Simulation summary

formula  case  functional  remark  result
bare Cu(111)  reaction [C2H3O2]* + Hf(OiPr)4 → OiPr* + [C2H3O2]Hf(OiPr)3* (Hf(OiPr)4 = tetraisopropoxohafnium) at a full inhibitor layer of acetic acid (bound by AcOH → C2H3O2* + ½ H2; 6.7 per nm²), 1.48 nm² cell  optB88-vdW//r²SCAN+rVV10  not checked against measurements; a lower path may exist  apparent barrier (transition state vs. separated reactants) 1.85 eV; activation barrier relative to the adsorbed state 2.93 eV
bare Pt(111)  reaction C6H9* + H2O → hexyne + OH* at a full inhibitor layer of 3-hexyne (bound by hexyne → C6H9* + ½ H2; 3.0 per nm²), 1.67 nm² cell  r²SCAN+rVV10  -  Bader charge on the reacting O atom in the transition state -1.05 e; Bader charge on the reacting H atom in the transition state 0.42 e
bare (110) face of tungsten  reaction [Cl]* + Hf(NMe2)4 → NMe2* + [Cl]Hf(NMe2)3 (Hf(NMe2)4 = tetrakis(dimethylamido)hafnium) at a full inhibitor layer of dichlorodimethylsilane (bound by SiMe2Cl2 → SiC2H6* + 2 Cl*; 2.0 per nm²), 1.48 nm² cell  r²SCAN+rVV10  not checked against measurements; from a constrained structure, not a true saddle  apparent barrier (transition state vs. separated reactants) 0.01 eV; activation barrier relative to the adsorbed state 0.87 eV
bare Rh(111)  full inhibitor layer of (dimethylamino)trimethylsilane (bound by SiMe3(NMe2) → SiC5H14N* + ½ H2), 0.99 nm² cell, 2.0 molecules per nm²  r²SCAN+rVV10  -  mean surface-adsorbate C-Rh bond length 2.08 Å; mean surface-adsorbate N-Rh bond length 2.22 Å; mean Bader charge summed over the atoms of a molecule's largest adsorbed fragment -0.16 e; supercell dipole moment change from the uninhibited surface, positive when the positive end points to the vacuum 1.00 e Å
amorphous HfO2 surface bearing 6.7 OH groups per nm²  methoxo(methyl)bis(methylcyclopentadienyl)hafnium adsorbed on a full inhibitor layer of ethanol (bound by EtOH + OH* → C2H5O* + H2O; 5.9 per nm²), less one molecule per cell,, 1.19 nm² cell  transition-state theory on ωB97M-V//r²SCAN+rVV10  not checked against measurements; one patch of a glass that a learned potential made; with estimated vibrations  Arrhenius activation energy of molecular desorption at 250 °C 0.99 eV; log10[k_des,mol (s⁻¹)] at 150 °C 6.9; log10[k_des,mol (s⁻¹)] at 250 °C 9.2; log10[k_des,mol (s⁻¹)] at 350 °C 10.7
bare Ru(0001)  H2 adsorbed on a full inhibitor layer of butanoic acid (bound by nPrCOOH → C4H7O2* + ½ H2; 6.3 per nm²), 1.57 nm² cell, gas at 10 Pa  transition-state theory on rev-vdW-DF2//r²SCAN+rVV10  r2SCAN+rVV10 missed its lab check on layers' densities and losses  log10 of the fractional coverage of physisorbed or chemisorbed intact molecules in equilibrium with the gas at 250 °C, not counting reactions -7.7
Si-CH3-terminated amorphous SiO2 (4.1 groups per nm²)  reaction RuCp2 → Ru(C5H5)* + C5H5* (opening one of the surface's Si-O bonds; RuCp2 = bis(cyclopentadienyl)ruthenium), 1.45 nm² cell  optB88-vdW//r²SCAN+rVV10  not checked against measurements; may include the release of crowding strain; one patch of a glass that a learned potential made; the slab may have a lower form  reaction energy from the separated reactants to the adsorbed products 3.36 eV
clean TiN(100)  reaction HfCl4 → HfCl3* + Cl* at a full inhibitor layer of butanal (bound by butanal → C4H7O* + ½ H2; 5.6 per nm²), less one molecule per cell,, 1.78 nm² cell, gas at 10 Pa  transition-state theory on optB88-vdW//r²SCAN+rVV10  not checked against measurements; from a constrained structure, not a true saddle; other bonds change too; the top may be a constrained point on the way into the layer; with estimated vibrations  log10 of the site-normalized net reaction rate in s⁻¹ at 150 °C, with competing channels neglected -2.4; log10 of the site-normalized net reaction rate in s⁻¹ at 250 °C, with competing channels neglected -2.0; log10 of the site-normalized net reaction rate in s⁻¹ at 350 °C, with competing channels neglected -1.8